Calculated properties

Task: estimate the DFT (r2SCAN) result for SnPb4Se5 in R-3m.
Answer: unit cell dimension a 4.347 Å, length of lattice vector c 53.26 Å, calculated density 7.674 g/cm3, mean NN distance 3.067 Å, shortest Sn nearest-neighbour distance 3.027 Å and longest Sn bond length in the first coordination shell 3.027 Å

Q: What does DFT-PBEsol give for MgCu5S3Te3 in P3m1?
A: The density of states N(E) averaged over approximately EF ± 0.4 eV is 0.647 states/eV per atom.

Q: What does hybrid DFT (HSE06) give for Sc4Ag2CuAl in R-3m?
A: The ΔEf is -0.34 eV per atom.

Task: estimate the hybrid DFT (HSE06) result for Ga2TaSbO8 in Cmmm, orthorhombic (at 9 GPa).
Answer: computed band gap 3.62 eV

Q: What does MACE-MPA-0 (machine-learned potential) give for BaAu2SiSe4 in I222, orthorhombic?
A: The incompressibility is 17 GPa.

Task: estimate the AM05 result for MgY2Ag intermetallic in Fm-3m, cubic (remark: doubtful: it includes the strain energy of another functional's geometry).
Answer: ΔEf -0.15 eV per atom

Q: What does MACE-MPA-0 (machine-learned potential) give for Ti3MoCo2Si2Ge in Imm2?
A: The highest phonon frequency at q = 0 for the cell used in the calculation is 433.8 cm⁻¹ and the energy difference ΔE with respect to the Pm ordered configuration is 0.034 meV atom⁻¹.

Task: estimate the DFT (LDA) result for Co6PdCu intermetallic in Pmm2, orthorhombic.
Answer: net magnetization 1.22 Bohr magnetons per atom